| formula | method | remark | jump rate per path along the easiest diffusion direction at 25 °C [s⁻¹] | jump rate per path along the easiest diffusion direction at 100 °C [s⁻¹] | jump rate per path along the easiest diffusion direction at 250 °C [s⁻¹] | jump rate per path along the easiest diffusion direction at 400 °C [s⁻¹] |
|---|---|---|---|---|---|---|
| single Ta atom adsorbed on the W(110) surface at a biaxial tensile strain of 3% | transition-state theory on PBEsol with r2SCAN+rVV10's prefactor | not checked against measurements | 0.024 | 14 | 20000 | 1.1e+06 |
| one adsorbed Y atom on an Ag(111) substrate | transition-state theory on RPBE with r2SCAN+rVV10's prefactor | the same calculation in r2SCAN+rVV10 missed its lab check on barriers; only a scale, as the barrier is under 3 kT | 1.2e+12 | 1.3e+12 | 1.4e+12 | 1.4e+12 |